r²SCAN+rVV10 run on bare Cu(111), reaction [C2H4S2]H* + HfCl4 → [C2H4S2]HfCl3* + HCl at a full inhibitor layer of 1,2-ethanedithiol (bound by ethanedithiol → C2H5S2* + ½ H2; 6.1 per nm²), 1.48 nm² cell (remark: not checked against measurements; an unconfirmed saddle) finished: ETS − E(separated reactants) = 0.16 eV, ΔE‡ (from the adsorbed state) = 0.88 eV
optB88-vdW//r²SCAN+rVV10 run on a-Si3N4 with 4.3 NH2/nm² and 4.3 NH/nm², reaction Mo(CO)6 → MoC6O6(NH2)* (in which the surface's Si-N bond parts, with what it took from the surface in brackets) at a full inhibitor layer of octylphosphonic acid (bound by OctPO3H2 + NH2* → PC8H18O3* + NH3; 4.3 per nm²), surface cell area 1.16 nm² (remark: not checked against measurements; from a constrained structure, not a true saddle; its edge-sharing tetrahedra may be unusually reactive; one patch of a glass that a learned potential made; other bonds change too; the slab has a lower form) finished: ETS − E(separated reactants) = 7.92 eV, ΔE‡ (from the adsorbed state) = 8.56 eV, TS energy on the inhibited surface relative to that on the uninhibited surface, each at its best site = 7.02 eV
r²SCAN+rVV10 run on cobaltocene-exposed amorphous Al2O3 (7.2 OH·nm⁻²) carrying O-Co(C5H5)* from reaction with O-H*, with CpH released, reaction Co(C5H5)* + H2 → CoH(C5H5)* + H* (with that H on an atom that held the fragment), surface cell area 1.11 nm² (remark: not checked against measurements; its electronic state is in doubt; one patch of a glass that a learned potential made; the precursor's own reaction is doubtful; the reference surface isn't in its lowest form; the slab has a lower form) finished: ETS − E(separated reactants) = 0.17 eV
optB88-vdW//r²SCAN+rVV10 run on native cobalt oxide, modelled as wurtzite CoO(0001) with 5.7 bridging OH/nm², reaction O-H* + Ru(EtCp)2 → O-Ru(EtCp)* + EtCpH (Ru(EtCp)2 = bis(ethylcyclopentadienyl)ruthenium) at a full inhibitor layer of 3-hexyne (bound by hexyne + H* → C6H11*; 2.8 per nm²), less one molecule per cell,, surface cell area 1.40 nm² (remark: not checked against measurements; this method nearly closes the oxide's gap) finished: ETS − E(separated reactants) = 1.51 eV, ΔE‡ (from the adsorbed state) = 2.67 eV, TS energy on the inhibited surface relative to that on the uninhibited surface, each at its best site = 0.88 eV, reaction energy to the adsorbed products, relative to the separated reactants = 0.64 eV, ΔE_rxn (separated reactants → separated products) = 1.05 eV
HSE06-D3(BJ)//r²SCAN+rVV10 run on amorphous SiO2 with 4.1 OH per nm², reaction [C8H17O3P]H* + Ru(EtCp)2 → [C8H17O3P]Ru(EtCp)* + EtCpH (Ru(EtCp)2 = bis(ethylcyclopentadienyl)ruthenium) at a full inhibitor layer of octylphosphonic acid (bound by OctPO3H2 + OH* → PC8H18O3* + H2O; 4.1 per nm²), less one molecule per cell,, 1.45 nm² cell (remark: not checked against measurements; a higher saddle may lie on the way; from a constrained structure, not a true saddle; one patch of a glass that a learned potential made; the reference layer relaxed to a lower form; the slab has a lower form) finished: ETS − E(separated reactants) = 2.59 eV, ΔE‡ (from the adsorbed state) = 3.31 eV
optB88-vdW//r²SCAN+rVV10 run on a-HfO2 (6.7 OH/nm²), reaction O-[C6H15Si]* + Hf(NMe2)4 → O-Hf(NMe2)3* + [C6H15Si]NMe2 (Hf(NMe2)4 = tetrakis(dimethylamido)hafnium) at a full inhibitor layer of butyl(dimethylamino)dimethylsilane (bound by SiMe2(nBu)(NMe2) + H* → SiC6H15* + C2H7N; 2.5 per nm²), less one molecule per cell,, surface cell area 1.19 nm² (remark: not checked against measurements; from a constrained structure, not a true saddle; one patch of a glass that a learned potential made) finished: ETS − E(separated reactants) = 1.09 eV, ΔE‡ (from the adsorbed state) = 1.92 eV
rev-vdW-DF2//r²SCAN+rVV10 run on clean Ru(0001), reaction [C6H5FN]* + Ru(tmm)(CO)3 → [C6H5FN]Ru(tmm)(CO)2* + CO (Ru(tmm)(CO)3 = tricarbonyl(trimethylenemethane)ruthenium) at a full inhibitor layer of FC6H4NH2 (bound by FC6H4NH2 → C6H5NF* + ½ H2; 2.5 per nm²), less one molecule per cell,, surface cell area 1.57 nm² (remark: not checked against measurements; from a constrained structure, not a true saddle) finished: ETS − E(separated reactants) = 0.81 eV, ΔE‡ (from the adsorbed state) = 1.02 eV
r²SCAN+rVV10 run on TiN (100), bare, reaction Mo(CO)6 → Mo(CO)5* + CO* at a full inhibitor layer of trimethoxy(propyl)silane (bound by Si(nPr)(OMe)3 → SiC5H13O2* + CH3O*; 1.7 per nm²), surface cell area 1.78 nm² (remark: not checked against measurements; an unconfirmed saddle) finished: ETS − E(separated reactants) = 0.14 eV, ΔE‡ (from the adsorbed state) = 0.78 eV, TS energy on the inhibited surface relative to that on the uninhibited surface, each at its best site = 1.23 eV
optB88-vdW//r²SCAN+rVV10 run on amorphous MoO3, OH coverage 4.1 nm⁻² (native MoOx model), reaction O-H* + MoCl5 → O-MoCl4* + HCl at a full inhibitor layer of bis(dimethylamino)dimethylsilane (bound by SiMe2(NMe2)2 + H* → SiC4H12N* + C2H7N; 2.0 per nm²), surface cell area 1.46 nm² (remark: not checked against measurements; from a constrained structure, not a true saddle; its electronic state is in doubt; one patch of a glass that a learned potential made) finished: ETS − E(separated reactants) = -0.40 eV, TS energy on the inhibited surface relative to that on the uninhibited surface, each at its best site = 0.03 eV
rev-vdW-DF2//r²SCAN+rVV10 run on (110) face of molybdenum with a half monolayer of atomic oxygen adsorbed in threefold hollow positions (2×1 periodicity), reaction Ru(EtCp)2 → C14H17Ru* + H* (by C-H scission, on the surface's metal atoms; Ru(EtCp)2 = bis(ethylcyclopentadienyl)ruthenium) at a full inhibitor layer of butanethiol (bound by BuSH → C4H9S* + ½ H2; 5.0 per nm²), surface cell area 1.82 nm² (remark: not checked against measurements; a structure isn't fully relaxed; from a constrained structure, not a true saddle) finished: ETS − E(separated reactants) = 3.50 eV, ΔE‡ (from the adsorbed state) = 4.21 eV, TS energy on the inhibited surface relative to that on the uninhibited surface, each at its best site = 3.73 eV
rev-vdW-DF2//r²SCAN+rVV10 run on clean W(110), reaction MoO2(acac)2 → C10H13MoO6* + H* (by C-H scission; MoO2(acac)2 = bis(acetylacetonato)dioxomolybdenum) at a full inhibitor layer of butanethiol (bound by BuSH → C4H9S* + ½ H2; 6.1 per nm²), less one molecule per cell,, surface cell area 1.48 nm² (remark: not checked against measurements; an unconfirmed saddle; the reference layer relaxed to a lower form) finished: ETS − E(separated reactants) = 0.79 eV, ΔE‡ (from the adsorbed state) = 1.59 eV, TS energy on the inhibited surface relative to that on the uninhibited surface, each at its best site = 6.21 eV
rev-vdW-DF2//r²SCAN+rVV10 run on NiAl (110), bare, reaction MoF6 → MoF5* + F*, surface cell area 0.92 nm² (remark: r2SCAN+rVV10 missed its lab check on barriers; a higher saddle may lie on the way; a lower path may exist; other bonds change too) finished: ETS − E(separated reactants) = -2.53 eV